Relaxed structures from a DFT study of these cases:
- C on O's site with added H near the interface of amorphous SiO2 on amorphous InGaZnO4 (model 2)
- C on O's site near the interface of amorphous SiO2 on amorphous InGaZnO4 (model 2)

They can include metastable forms and reference structures, such as a clean host or a free molecule. Learned potentials proposed many of the starting structures, and made any amorphous part.

A periodic cell (CGa20HIn20O149Si35Zn20, charge +2, net moment 1 μB), relaxed in HSE06:
246
Lattice="11 0 0 0 11 0 0 0 26.7144" pbc="T T T"
Zn 8.897 1.09 0.055
O 1.299 6.955 0.053
O 3.579 9.051 0.155
In 10.971 9.142 0.223
O 7.361 3.716 0.305
Zn 10.707 3.279 0.384
Zn 5.675 10.964 0.537
O 6.657 6.796 0.781
O 6.749 9.41 0.853
Ga 2.562 10.484 1.034
O 9.592 10.558 0.991
Zn 0.333 5.847 1.379
Zn 2.795 7.673 1.51
O 4.202 0.223 1.649
O 9.503 2.312 1.581
Zn 2.406 2.546 1.682
O 3.878 6.072 1.725
O 0.905 3.982 1.812
O 1.418 9.156 1.798
O 9.186 5.484 1.895
O 1.567 0.83 1.967
H 5.527 3.607 2.214
O 9.947 8.213 2.171
Zn 10.527 0.809 2.36
In 8.24 9.626 2.399
In 5.517 6.958 2.59
In 8.299 3.495 2.681
O 1.336 6.679 2.889
C 6.221 3.77 3.043
O 4.215 8.591 2.959
Ga 9.073 6.835 3.169
O 3.131 3.258 3.305
Ga 4.699 10.293 3.251
In 2.918 5.34 3.391
O 7.428 7.721 3.372
Ga 0.506 8.294 3.447
O 8.932 0.117 3.64
O 6.12 4.999 3.576
O 6.484 10.381 3.682
In 0.463 3.598 3.848
Zn 1.89 0.462 3.915
O 0.37 1.621 4.162
O 9.519 4.004 4.321
O 3.752 0.437 4.377
Zn 4.601 2.376 4.386
O 0.713 9.866 4.513
O 4.313 6.417 4.553
O 10.222 7.223 4.55
Ga 7.468 0.313 5.048
Zn 10.225 0.34 5.09
Zn 6.71 8.549 5.074
O 1.555 4.775 5.237
Ga 5.614 5.275 5.448
O 1.78 7.816 5.646
O 4.468 3.84 5.747
Ga 3.604 7.742 5.662
O 5.945 1.298 5.811
O 8.72 1.423 5.91
O 4.898 9.084 5.886
O 8.023 9.665 5.985
O 6.552 6.81 6.125
In 0.208 6.435 6.23
In 9.15 3.455 6.349
Ga 2.724 3.766 6.326
O 7.079 4.315 6.279
Ga 1.037 9.475 6.399
In 4.228 0.152 6.47
O 2.582 1.911 6.456
O 0.011 0.083 6.882
O 9.527 5.428 7.006
Zn 6.311 2.737 7.23
Ga 7.739 5.879 7.25
O 4.015 6.716 7.166
O 2.608 9.985 7.251
Ga 1.027 1.507 7.408
O 0.004 3.059 7.382
O 10.757 8.429 7.402
Ga 8.907 8.961 7.483
Zn 5.613 7.826 7.566
Zn 8.931 0.847 7.786
O 2.646 4.24 8.108
O 8.138 2.579 8.182
O 1.029 6.223 8.242
O 8.106 7.505 8.25
O 4.477 0.639 8.537
Ga 2.942 6.157 8.506
Zn 0.601 4.345 8.741
O 8.543 10.258 8.719
Zn 3.389 2.512 8.854
O 5.42 3.127 8.92
O 7.164 5.338 8.984
O 1.698 1.452 9.112
O 5.388 8.851 9.076
Ga 0.563 7.91 9.228
In 3.495 9.793 9.165
O 2.525 7.819 9.584
Ga 8.663 6.213 9.802
Ga 8.594 2.842 9.936
Ga 5.659 4.702 9.881
O 4.2 5.856 9.863
O 9.926 1.519 10.01
O 0.468 9.633 10.052
O 10.198 7.205 10.207
Zn 9.755 10.52 10.211
In 5.352 1.409 10.36
O 9.356 4.476 10.356
Ga 0.645 1.944 10.506
In 6.823 8.89 10.518
O 1.017 3.795 10.743
O 3.76 2.692 10.817
O 7.337 2.134 11.121
O 3.413 10.58 11.061
Ga 3.69 7.105 11.218
O 7.801 7.109 11.187
O 5.997 10.689 11.336
Ga 2.723 3.897 11.632
O 8.575 9.717 11.577
O 5.95 4.746 11.701
In 1.526 10.104 11.756
O 5.295 7.924 11.919
Zn 10.502 4.666 11.959
O 0.81 1.092 12.095
O 2.97 5.657 12.238
In 9.595 7.936 12.258
O 2.696 8.265 12.337
In 7.483 0.372 12.565
Zn 6.902 3.393 12.684
O 10.767 6.329 12.793
In 6.676 6.366 12.813
In 4.31 9.704 12.799
Zn 1.435 7.041 13.203
O 0.261 9.078 13.272
O 2.524 3.392 13.384
O 6.14 1.885 13.543
O 10.315 3.46 13.62
O 8.045 4.71 13.589
O 8.142 7.539 13.833
O 2.388 10.51 13.796
O 8.945 0.679 13.857
In 0.906 2.084 13.898
O 5.615 10.515 14.156
In 3.402 5.021 14.275
O 5.222 6.173 14.386
Si 1.09 9.847 14.476
Si 9.154 4.071 14.612
Si 5.581 1.011 14.795
O 0.125 0.051 15.004
O 2.135 6.468 15.062
Si 9.485 10.943 15.156
O 4.112 1.5 15.258
O 8.94 9.45 15.317
Si 8.133 8.069 15.362
O 8.321 2.971 15.453
O 3.992 8.204 15.576
O 1.611 2.451 15.725
Si 5.257 7.196 15.681
O 1.405 8.879 15.713
O 9.837 5.001 15.766
O 6.559 8.107 15.763
Si 2.491 7.737 16.024
O 6.569 1.137 16.076
Si 3.121 2.378 16.166
O 3.827 3.951 16.158
O 9.145 0.716 16.518
Si 7.972 1.815 16.516
O 8.822 7.208 16.515
O 5.053 6.189 16.927
Si 9.366 5.814 17.092
Si 4.63 4.713 17.412
O 2.512 7.472 17.594
O 3.131 1.906 17.691
O 5.903 3.848 17.791
O 8.202 5.036 17.889
O 7.965 2.386 18.016
O 10.508 6.153 18.18
O 0.728 0.765 18.475
Si 7.369 3.798 18.482
O 3.648 4.809 18.66
Si 2.012 1.738 18.835
Si 2.543 7.906 19.149
O 1.418 3.166 19.29
O 9.861 9.75 19.334
O 2.938 9.451 19.366
Si 10.85 0.024 19.63
Si 10.842 6.533 19.723
O 1.106 7.526 19.747
O 2.892 1.043 20.011
O 3.622 7.055 19.972
O 7.308 3.829 20.081
Si 3.796 5.472 20.137
O 9.912 1.094 20.428
O 0.138 5.141 20.511
O 9.702 7.397 20.498
Si 2.562 10.544 20.508
Si 1.278 4.001 20.664
O 5.263 5.313 20.717
Si 9.316 8.957 20.68
O 0.97 10.479 20.681
O 2.668 4.754 21.034
O 7.738 8.996 21.087
Si 6.467 4.448 21.307
O 0.99 2.901 21.812
Si 9.416 0.55 21.875
O 9.852 9.942 21.92
O 3.261 10.283 21.915
O 7.805 0.474 22.061
O 7.407 5.436 22.141
O 5.795 3.256 22.162
Si 7.309 9.937 22.36
O 5.726 9.777 22.461
O 10.073 1.502 22.998
Si 4.412 10.519 22.991
O 4.787 1.06 23.244
Si 0.489 2.264 23.184
O 9.607 4.909 23.43
Si 8.253 5.817 23.444
O 8.877 7.322 23.428
Si 5.239 2.576 23.486
O 7.912 9.631 23.861
O 1.454 1.202 23.965
O 3.906 3.301 24.115
O 0.496 3.458 24.276
O 0.927 6.004 24.355
O 3.915 9.877 24.39
Si 10.783 4.872 24.5
Si 8.917 8.53 24.493
O 6.409 2.71 24.604
O 7.41 5.577 24.769
O 3.162 7.327 24.902
O 10.345 8.997 25.023
Si 4.015 8.616 25.381
Si 2.058 6.3 25.474
O 5.596 8.234 25.46
Si 1.236 1.17 25.575
Si 3.459 3.442 25.649
O 2.764 4.873 25.9
O 8.219 7.978 25.912
O 10.762 1.644 26.049
O 10.216 4.896 26.06
O 2.375 2.289 26.22
Si 6.36 2.767 26.216
O 1.546 10.712 26.187
O 4.772 3.095 26.586
In 8.184 5.547 26.631
Si 6.739 8.12 26.569
O 6.891 1.27 26.674

A periodic cell (CGa20HIn20O149Si35Zn20, charge +1), relaxed in HSE06:
246
Lattice="11 0 0 0 11 0 0 0 26.7144" pbc="T T T"
Zn 8.857 1.089 0.092
O 1.291 6.967 0.052
O 3.568 9.076 0.142
O 7.401 3.657 0.189
In 10.966 9.14 0.234
Zn 10.592 3.296 0.391
Zn 5.656 10.953 0.549
O 6.631 6.79 0.768
O 6.742 9.407 0.861
Ga 2.549 10.51 1.044
O 9.581 10.55 0.994
Zn 0.307 5.869 1.379
Zn 2.83 7.706 1.534
O 9.458 2.291 1.611
Zn 2.306 2.606 1.64
O 4.194 0.214 1.662
O 3.862 6.074 1.736
O 0.82 3.999 1.758
O 1.427 9.165 1.794
O 9.166 5.484 1.891
O 1.557 0.854 1.97
H 5.755 3.684 2.069
O 9.96 8.203 2.17
Zn 10.515 0.812 2.387
In 8.238 9.612 2.41
In 5.541 6.884 2.62
In 8.232 3.437 2.777
O 1.321 6.694 2.892
O 4.26 8.581 2.953
C 6.129 3.63 3.092
Ga 9.079 6.818 3.176
Ga 4.715 10.294 3.272
O 2.881 3.302 3.352
In 2.892 5.386 3.417
O 7.445 7.723 3.371
Ga 0.503 8.308 3.451
O 6.164 5.005 3.591
O 8.965 0.071 3.666
O 6.506 10.381 3.691
In 0.516 3.587 3.836
Zn 1.942 0.534 3.927
Zn 4.717 2.533 4.099
O 0.372 1.611 4.181
O 9.564 3.995 4.33
O 3.816 0.52 4.359
O 0.768 9.865 4.51
O 4.298 6.402 4.582
O 10.221 7.229 4.563
Ga 7.49 0.28 5.078
Zn 10.261 0.306 5.108
Zn 6.723 8.528 5.075
O 1.537 4.784 5.3
Ga 5.652 5.218 5.395
O 4.491 3.793 5.737
Ga 3.62 7.741 5.681
O 1.792 7.798 5.664
O 8.765 1.402 5.917
O 4.917 9.079 5.867
O 6.063 1.154 6.011
O 8.064 9.621 5.995
O 6.559 6.777 6.126
In 0.225 6.407 6.225
In 9.178 3.437 6.348
Ga 2.755 3.736 6.305
O 7.109 4.281 6.293
Ga 1.074 9.459 6.396
In 4.243 0.196 6.452
O 2.573 1.889 6.495
O 0.045 0.034 6.892
O 9.543 5.414 7.031
Zn 6.301 2.72 7.23
Ga 7.743 5.85 7.249
O 4.02 6.754 7.205
O 2.656 9.968 7.237
Ga 1.011 1.48 7.43
O 10.994 3.029 7.425
O 10.788 8.409 7.423
Ga 8.945 8.931 7.484
Zn 5.639 7.828 7.551
Zn 8.761 0.807 7.766
O 2.665 4.224 8.098
O 8.142 2.57 8.207
O 1.048 6.214 8.267
O 8.131 7.483 8.258
Ga 2.953 6.136 8.509
O 4.455 0.648 8.566
Zn 0.636 4.33 8.72
O 8.539 10.222 8.734
Zn 3.38 2.49 8.847
O 5.426 3.119 8.936
O 7.161 5.338 8.995
O 1.681 1.436 9.14
O 5.418 8.856 9.067
Ga 0.578 7.897 9.233
In 3.519 9.786 9.15
O 2.544 7.82 9.611
Ga 8.67 6.216 9.795
Ga 8.6 2.844 9.948
Ga 5.66 4.694 9.884
O 4.191 5.833 9.882
O 9.915 1.524 10.103
O 0.476 9.62 10.068
O 10.216 7.193 10.224
Zn 9.781 10.534 10.193
In 5.34 1.405 10.365
O 9.334 4.483 10.389
Ga 0.644 1.955 10.528
In 6.856 8.909 10.495
O 3.748 2.687 10.824
O 1.017 3.806 10.756
O 7.331 2.142 11.135
O 3.434 10.568 11.06
Ga 3.685 7.117 11.207
O 7.813 7.123 11.184
O 6.015 10.69 11.349
Ga 2.728 3.907 11.629
O 8.598 9.73 11.574
O 5.943 4.75 11.714
In 1.547 10.11 11.756
O 5.301 7.923 11.908
Zn 10.505 4.682 11.957
O 0.841 1.097 12.114
O 2.962 5.669 12.241
In 9.609 7.944 12.248
O 2.707 8.271 12.359
In 7.524 0.399 12.535
Zn 6.894 3.398 12.692
O 10.764 6.333 12.821
In 6.679 6.381 12.796
In 4.334 9.704 12.789
Zn 1.441 7.04 13.194
O 0.265 9.089 13.274
O 2.54 3.399 13.389
O 6.157 1.873 13.552
O 10.32 3.462 13.627
O 8.042 4.713 13.603
O 8.144 7.549 13.831
O 2.397 10.517 13.805
O 8.951 0.684 13.873
In 0.92 2.095 13.901
O 5.6 10.502 14.183
In 3.419 5.032 14.263
O 5.234 6.181 14.39
Si 1.098 9.852 14.475
Si 9.156 4.071 14.613
Si 5.588 1.001 14.8
O 0.134 0.05 15.021
O 2.143 6.464 15.06
Si 9.495 10.944 15.165
O 4.124 1.511 15.267
O 8.948 9.452 15.331
Si 8.139 8.073 15.359
O 8.324 2.971 15.461
O 3.998 8.202 15.593
O 1.618 2.457 15.732
Si 5.267 7.199 15.686
O 1.411 8.877 15.712
O 9.841 4.995 15.774
O 6.567 8.113 15.772
Si 2.493 7.732 16.018
O 6.573 1.131 16.085
Si 3.13 2.387 16.167
O 3.833 3.96 16.158
O 9.151 0.717 16.529
Si 7.975 1.813 16.519
O 8.827 7.207 16.511
O 5.074 6.189 16.933
Si 9.361 5.812 17.091
Si 4.63 4.719 17.414
O 2.501 7.452 17.587
O 3.136 1.917 17.696
O 5.891 3.842 17.811
O 8.188 5.039 17.882
O 7.963 2.389 18.02
O 10.496 6.146 18.189
O 0.726 0.774 18.468
Si 7.364 3.8 18.486
O 3.635 4.827 18.65
Si 2.012 1.743 18.835
Si 2.529 7.908 19.134
O 1.421 3.171 19.296
O 2.921 9.457 19.326
O 9.851 9.754 19.325
Si 10.842 0.029 19.618
Si 10.836 6.537 19.726
O 1.093 7.538 19.738
O 2.888 1.037 20.008
O 3.605 7.069 19.973
O 7.317 3.838 20.086
Si 3.795 5.487 20.127
O 9.908 1.102 20.413
O 0.148 5.151 20.516
O 9.697 7.404 20.498
Si 2.554 10.533 20.488
Si 1.285 4.006 20.671
O 5.275 5.343 20.676
Si 9.31 8.965 20.677
O 0.962 10.475 20.663
O 2.68 4.757 21.032
O 7.734 9.005 21.084
Si 6.455 4.462 21.297
O 0.995 2.905 21.813
Si 9.408 0.564 21.863
O 9.849 9.957 21.908
O 3.255 10.227 21.881
O 7.796 0.484 22.04
O 5.738 3.275 22.117
O 7.384 5.442 22.148
Si 7.307 9.947 22.359
O 5.724 9.785 22.456
O 10.058 1.523 22.979
Si 4.392 10.509 22.965
O 4.72 1.068 23.156
Si 0.475 2.279 23.188
Si 5.189 2.572 23.436
O 9.596 4.938 23.413
O 8.85 7.344 23.421
Si 8.235 5.834 23.45
O 7.917 9.655 23.855
O 1.428 1.213 23.972
O 3.868 3.3 24.083
O 0.472 3.477 24.266
O 0.918 6.014 24.353
O 3.902 9.885 24.371
O 6.375 2.667 24.532
Si 10.762 4.894 24.497
Si 8.904 8.541 24.502
O 7.394 5.597 24.772
O 3.148 7.343 24.894
O 10.338 8.994 25.026
Si 4.003 8.63 25.376
Si 2.048 6.314 25.477
O 5.584 8.251 25.455
Si 1.207 1.19 25.586
Si 3.45 3.452 25.628
O 2.77 4.889 25.881
O 8.198 7.995 25.909
O 10.732 1.662 26.048
O 10.181 4.92 26.042
Si 6.356 2.734 26.147
O 2.359 2.311 26.21
O 1.53 10.735 26.192
O 4.778 3.097 26.531
O 6.858 1.23 26.609
Si 6.721 8.123 26.574
In 8.152 5.53 26.653

A periodic cell (CGa20HIn20O149Si35Zn20, net moment 1 μB), relaxed in HSE06:
246
Lattice="11 0 0 0 11 0 0 0 26.7144" pbc="T T T"
In 8.382 5.673 0.004
O 6.981 1.354 0.083
In 0.027 9.033 0.08
O 3.587 9.057 0.124
Zn 9.075 1.156 0.188
O 7.358 3.844 0.399
Zn 10.811 3.516 0.571
O 6.74 6.823 0.714
Zn 5.871 0.023 0.823
O 6.846 9.396 0.895
O 9.783 10.556 0.981
Ga 2.575 10.53 1.103
Zn 2.711 7.57 1.226
O 9.807 7.871 1.357
O 9.632 2.41 1.704
O 4.005 6.257 1.718
O 4.267 0.025 1.785
Zn 2.382 2.563 1.765
O 1.498 9.172 1.795
O 1.048 4.084 2.029
O 9.054 5.338 2.047
O 1.67 0.851 2.164
In 8.533 9.249 2.271
Zn 10.585 0.751 2.425
H 5.806 2.04 2.368
Zn 10.726 6.55 2.355
In 8.02 3.437 2.529
In 5.769 6.662 2.595
O 1.516 6.835 2.939
O 3.509 3.331 3.067
C 6.502 2.107 3.212
In 2.878 5.272 3.205
O 7.484 7.672 3.442
Ga 4.553 10.272 3.475
O 8.891 10.855 3.519
Ga 1.641 8.59 3.633
O 6.779 5.129 3.687
O 3.534 8.765 3.728
In 0.129 3.619 3.825
Ga 8.503 5.998 3.81
O 6.336 10.192 3.805
O 0.141 1.643 4.224
Zn 4.696 2.361 4.243
Zn 1.879 0.805 4.291
Ga 7.291 0.716 4.42
O 9.209 4.084 4.374
O 4.438 6.273 4.432
O 10.074 6.74 4.404
O 3.81 0.575 4.554
O 0.889 9.998 4.602
Zn 10.032 0.109 5.136
O 1.533 4.685 5.108
Zn 6.884 8.689 5.124
Ga 5.742 5.171 5.337
Ga 3.707 7.718 5.47
O 1.782 7.797 5.547
O 8.571 1.365 5.631
O 4.547 3.706 5.685
O 5.019 9.005 5.996
In 0.238 6.366 6.105
O 8.305 9.585 6.11
Ga 2.732 3.678 6.19
O 6.629 6.742 6.158
O 6.13 0.984 6.279
O 2.323 1.868 6.275
In 9.012 3.26 6.372
O 7.051 4.234 6.406
Ga 1.075 9.501 6.457
In 4.316 0.019 6.561
O 10.982 0.003 6.892
O 9.542 5.329 7.086
O 3.934 6.689 7.052
Zn 7.843 0.403 7.288
Zn 6.149 2.717 7.295
Ga 7.733 5.803 7.327
O 2.666 9.893 7.289
Ga 0.866 1.515 7.404
O 10.842 3.032 7.386
O 10.855 8.352 7.444
Zn 5.534 7.735 7.52
Ga 9.035 8.848 7.585
O 2.764 4.144 7.952
O 8.042 2.287 8.129
O 1.028 6.123 8.169
Ga 2.933 5.986 8.394
O 8.203 7.404 8.353
O 4.387 0.615 8.617
Zn 10.921 4.545 8.601
O 8.355 10.129 8.79
Zn 3.307 2.514 8.892
O 5.386 3.08 9.024
O 1.621 1.47 9.084
O 7.167 5.267 9.067
O 5.399 8.749 9.074
Ga 0.627 7.83 9.226
In 3.517 9.703 9.196
O 2.537 7.74 9.559
Ga 8.593 2.705 9.809
O 4.155 5.779 9.825
Ga 8.681 6.196 9.826
Ga 5.635 4.667 9.925
O 0.479 9.58 10.047
Zn 9.81 10.579 10.032
O 9.476 4.399 10.129
O 9.941 1.513 10.194
O 10.291 7.093 10.239
In 7.018 8.98 10.298
In 5.276 1.358 10.416
Ga 0.672 1.988 10.542
O 3.687 2.628 10.867
O 1.032 3.782 10.912
O 7.347 2.163 11.1
O 3.456 10.551 11.077
Ga 3.67 7.07 11.16
O 7.841 7.149 11.18
O 6.083 10.648 11.297
O 8.702 9.743 11.528
Ga 2.731 3.885 11.698
O 5.917 4.755 11.751
In 1.539 10.097 11.753
Zn 10.563 4.67 11.917
O 5.26 7.863 11.902
O 0.905 1.087 12.117
In 9.627 7.952 12.248
O 2.98 5.658 12.258
O 2.667 8.244 12.287
In 7.617 0.41 12.432
Zn 6.914 3.393 12.677
O 10.741 6.309 12.835
In 6.663 6.427 12.774
In 4.358 9.633 12.767
Zn 1.431 7.028 13.184
O 0.279 9.055 13.303
O 6.191 1.825 13.488
O 2.612 3.401 13.47
O 10.337 3.446 13.617
O 8.075 4.719 13.555
O 8.139 7.575 13.833
O 2.424 10.464 13.805
O 8.952 0.671 13.867
In 0.954 2.102 13.896
O 5.574 10.469 14.176
In 3.463 5.075 14.278
O 5.276 6.203 14.423
Si 1.118 9.838 14.486
Si 9.173 4.075 14.585
Si 5.611 0.976 14.75
O 0.153 0.049 15.005
O 2.162 6.49 15.074
O 4.167 1.538 15.229
Si 9.515 10.947 15.156
O 8.315 2.999 15.443
Si 8.155 8.083 15.366
O 8.979 9.454 15.361
O 4.019 8.217 15.612
O 1.643 2.431 15.743
Si 5.293 7.223 15.715
O 9.865 4.99 15.754
O 6.591 8.137 15.811
O 1.425 8.893 15.752
O 6.599 1.12 16.039
Si 2.514 7.75 16.043
Si 3.169 2.399 16.138
O 3.864 3.979 16.165
O 9.179 0.749 16.506
Si 7.983 1.823 16.491
O 8.839 7.189 16.502
O 5.087 6.211 16.961
Si 9.405 5.805 17.077
Si 4.659 4.729 17.424
O 2.545 7.479 17.617
O 3.196 1.93 17.67
O 5.937 3.876 17.811
O 8.263 5.024 17.908
O 7.963 2.382 18.003
O 10.561 6.159 18.15
O 0.782 0.772 18.419
Si 7.403 3.801 18.496
O 3.675 4.81 18.671
Si 2.058 1.751 18.793
Si 2.583 7.9 19.175
O 1.45 3.17 19.263
O 9.903 9.765 19.258
O 2.997 9.439 19.407
Si 10.89 0.038 19.568
Si 10.872 6.531 19.702
O 1.143 7.515 19.764
O 2.931 1.051 19.967
O 3.66 7.041 19.996
O 7.347 3.841 20.098
Si 3.823 5.455 20.156
O 9.962 1.117 20.36
O 9.714 7.413 20.429
O 0.155 5.13 20.483
Si 2.591 10.569 20.504
Si 9.329 8.978 20.601
O 0.997 10.49 20.628
Si 1.295 3.984 20.652
O 5.282 5.275 20.744
O 2.679 4.744 21.034
O 7.742 9.046 20.965
Si 6.513 4.448 21.344
Si 9.447 0.572 21.805
O 1.022 2.861 21.777
O 9.865 9.96 21.834
O 7.829 0.524 21.924
O 3.243 10.388 21.94
O 5.879 3.254 22.216
O 7.419 5.453 22.185
Si 7.301 9.997 22.233
O 5.712 9.867 22.315
O 10.105 1.494 22.948
Si 4.439 10.581 22.982
Si 0.517 2.261 23.178
O 4.848 1.103 23.291
O 8.865 7.386 23.344
O 9.678 4.986 23.375
Si 8.309 5.861 23.465
Si 5.314 2.61 23.561
O 7.892 9.698 23.722
O 1.461 1.229 24.014
O 3.987 3.359 24.162
O 0.523 3.485 24.213
O 0.998 6.003 24.268
Si 8.917 8.625 24.385
O 3.964 9.908 24.359
Si 10.83 4.9 24.476
O 6.482 2.734 24.682
O 7.565 5.6 24.838
O 3.266 7.352 24.781
O 10.344 9.134 24.86
Si 2.112 6.378 25.378
O 5.634 8.293 25.446
Si 4.056 8.65 25.357
Si 1.276 1.278 25.639
Si 3.522 3.527 25.697
O 8.211 8.099 25.78
O 2.827 4.969 25.896
O 10.273 4.919 26.018
O 10.85 1.833 26.146
O 2.436 2.381 26.249
Si 6.419 2.828 26.299
O 1.601 10.825 26.253
Si 6.79 8.171 26.535
O 4.83 3.167 26.63
O 1.364 7.149 26.58

A periodic cell (CGa20HIn20O149Si35Zn20, charge -1), relaxed in HSE06:
246
Lattice="11 0 0 0 11 0 0 0 26.7144" pbc="T T T"
In 8.366 5.649 0.016
In 0.058 8.974 0.048
O 3.58 9.029 0.104
Zn 9.025 1.076 0.166
O 7.36 3.799 0.328
Zn 10.679 3.454 0.57
O 6.747 6.83 0.702
Zn 5.879 0.018 0.848
O 6.865 9.388 0.891
O 9.783 10.47 0.914
Ga 2.575 10.528 1.097
Zn 2.748 7.558 1.244
O 9.859 7.74 1.287
O 9.545 2.313 1.678
Zn 2.245 2.644 1.738
O 4.053 6.255 1.754
O 1.499 9.171 1.786
O 4.259 10.976 1.782
O 0.874 4.15 1.996
O 9.009 5.267 2.037
O 1.63 0.872 2.101
H 6.143 1.62 2.205
In 8.604 9.14 2.216
Zn 10.81 6.388 2.26
Zn 10.576 0.72 2.391
In 7.931 3.408 2.536
In 5.816 6.705 2.62
O 1.562 6.841 2.929
O 3.277 3.339 3.148
C 6.491 2.022 3.158
In 2.939 5.332 3.301
O 7.562 7.662 3.435
Ga 4.589 10.313 3.512
O 9.042 10.734 3.473
Ga 1.649 8.598 3.629
O 6.79 5.181 3.734
O 3.534 8.806 3.748
Ga 8.545 5.962 3.801
O 6.376 10.122 3.8
In 0.145 3.639 3.873
Zn 4.819 2.507 4.035
Ga 7.461 0.677 4.121
Zn 1.913 0.816 4.196
O 0.18 1.654 4.234
O 9.2 4.054 4.383
O 10.148 6.663 4.35
O 3.805 0.629 4.525
O 4.469 6.349 4.464
O 0.906 10.011 4.601
Zn 10.075 0.12 5.15
Zn 6.886 8.704 5.135
O 1.534 4.698 5.161
Ga 5.755 5.206 5.361
Ga 3.715 7.792 5.494
O 8.529 1.297 5.57
O 4.536 3.767 5.606
O 1.78 7.809 5.551
O 5.013 9.068 6.027
In 0.256 6.361 6.1
O 8.325 9.558 6.121
Ga 2.776 3.668 6.188
O 6.636 6.776 6.198
In 8.966 3.209 6.34
O 2.397 1.854 6.381
O 6.047 1.028 6.49
O 7.04 4.255 6.45
Ga 1.085 9.506 6.454
In 4.215 0.161 6.565
O 10.993 0.004 6.91
O 9.542 5.341 7.081
O 3.924 6.742 7.077
Zn 7.747 0.351 7.203
O 10.832 3.032 7.329
O 2.662 9.902 7.303
Ga 0.866 1.525 7.414
Zn 6.149 2.741 7.356
Ga 7.739 5.814 7.352
Zn 5.531 7.793 7.523
O 10.871 8.356 7.462
Ga 9.054 8.852 7.599
O 2.803 4.15 7.955
O 8.076 2.291 8.121
O 1.032 6.121 8.191
Ga 2.94 5.984 8.397
O 8.229 7.413 8.387
Zn 10.872 4.555 8.534
O 4.296 0.647 8.697
O 8.356 10.139 8.79
Zn 3.278 2.511 8.915
O 1.561 1.506 9.119
O 5.396 3.097 9.089
O 7.168 5.288 9.105
O 5.399 8.746 9.12
Ga 0.633 7.832 9.236
In 3.523 9.712 9.203
O 2.535 7.758 9.587
Ga 8.586 2.726 9.8
Ga 8.689 6.215 9.85
O 4.142 5.788 9.852
Ga 5.633 4.693 9.957
Zn 9.825 10.601 10.001
O 9.486 4.415 10.127
O 0.48 9.591 10.058
O 9.906 1.526 10.267
O 10.306 7.104 10.277
In 7.053 9.02 10.278
In 5.255 1.365 10.441
Ga 0.641 2.007 10.588
O 3.66 2.625 10.9
O 1.02 3.784 10.985
O 7.348 2.203 11.113
O 3.461 10.539 11.111
Ga 3.652 7.087 11.171
O 7.842 7.178 11.2
O 6.105 10.667 11.315
O 8.727 9.769 11.528
Ga 2.727 3.891 11.727
O 5.895 4.778 11.792
In 1.538 10.102 11.765
Zn 10.552 4.701 11.92
O 5.233 7.86 11.948
O 0.899 1.087 12.151
O 2.962 5.67 12.278
In 9.628 7.977 12.26
O 2.642 8.248 12.315
In 7.669 0.455 12.394
Zn 6.901 3.409 12.692
In 6.657 6.455 12.785
In 4.358 9.636 12.787
O 10.713 6.32 12.878
Zn 1.416 7.022 13.19
O 0.264 9.075 13.324
O 6.205 1.819 13.496
O 2.63 3.412 13.507
O 10.332 3.45 13.635
O 8.07 4.732 13.572
O 2.421 10.471 13.831
O 8.944 0.675 13.893
In 0.959 2.121 13.912
O 8.13 7.601 13.854
O 5.543 10.466 14.218
In 3.48 5.099 14.281
O 5.288 6.216 14.458
Si 1.112 9.848 14.502
Si 9.169 4.083 14.594
Si 5.614 0.979 14.756
O 0.152 0.057 15.035
O 2.16 6.493 15.084
O 4.178 1.568 15.236
Si 9.516 10.956 15.177
Si 8.151 8.098 15.388
O 8.981 9.464 15.402
O 8.305 3.013 15.458
O 4.014 8.224 15.639
Si 5.295 7.24 15.744
O 1.643 2.437 15.765
O 9.864 4.993 15.767
O 6.591 8.156 15.848
O 1.417 8.896 15.768
Si 2.506 7.753 16.05
O 6.598 1.123 16.051
Si 3.174 2.42 16.141
O 3.861 4.003 16.177
O 9.182 0.765 16.525
Si 7.979 1.831 16.498
O 8.836 7.194 16.517
O 5.091 6.231 16.994
Si 9.402 5.809 17.085
Si 4.655 4.745 17.436
O 2.529 7.463 17.622
O 3.21 1.95 17.676
O 5.931 3.886 17.82
O 8.261 5.031 17.922
O 7.956 2.388 18.012
O 10.565 6.156 18.155
O 0.793 0.783 18.41
Si 7.397 3.807 18.501
O 3.669 4.821 18.682
Si 2.067 1.762 18.79
Si 2.573 7.904 19.172
O 9.912 9.768 19.238
O 1.456 3.178 19.269
O 2.986 9.447 19.378
Si 10.894 0.045 19.552
Si 10.871 6.533 19.704
O 1.135 7.527 19.772
O 2.937 1.054 19.965
O 3.647 7.056 20.005
O 7.34 3.84 20.102
Si 3.821 5.471 20.163
O 9.961 1.125 20.336
O 9.707 7.418 20.417
O 0.162 5.137 20.489
Si 2.592 10.569 20.488
Si 9.329 8.985 20.581
O 0.998 10.498 20.615
Si 1.3 3.989 20.66
O 5.29 5.309 20.733
O 7.743 9.056 20.939
O 2.684 4.751 21.045
Si 6.494 4.445 21.34
Si 9.441 0.58 21.781
O 1.025 2.862 21.778
O 9.866 9.97 21.808
O 7.823 0.53 21.89
O 3.251 10.355 21.913
O 5.809 3.248 22.167
O 7.408 5.422 22.199
Si 7.308 10.001 22.218
O 5.721 9.851 22.308
O 10.095 1.5 22.924
Si 4.437 10.556 22.967
Si 0.51 2.256 23.176
O 4.832 1.083 23.256
O 8.828 7.395 23.308
O 9.682 5.007 23.373
Si 5.276 2.598 23.525
Si 8.302 5.864 23.466
O 7.923 9.722 23.697
O 1.448 1.217 24.003
O 3.943 3.324 24.134
O 0.503 3.476 24.209
O 1.008 5.982 24.279
O 3.955 9.881 24.336
Si 8.925 8.622 24.363
Si 10.823 4.895 24.485
O 6.461 2.75 24.615
O 7.562 5.62 24.84
O 3.28 7.326 24.76
O 10.375 9.078 24.817
Si 4.059 8.629 25.345
Si 2.136 6.352 25.379
O 5.641 8.293 25.428
Si 1.256 1.255 25.634
Si 3.512 3.492 25.682
O 8.212 8.126 25.757
O 2.857 4.951 25.892
O 10.254 4.904 26.014
O 10.817 1.786 26.12
O 2.398 2.381 26.239
Si 6.417 2.787 26.24
O 1.617 10.805 26.228
Si 6.796 8.177 26.521
O 4.826 3.11 26.585
O 1.402 7.12 26.587
O 6.966 1.289 26.666
